Computed values

Fe4ScTa [F-43m] was studied in r²SCAN, where its real relative permittivity (n² − k²) at 633 nm equals -1.1 and its dielectric loss factor ε″ at 633 nm wavelength equals 33.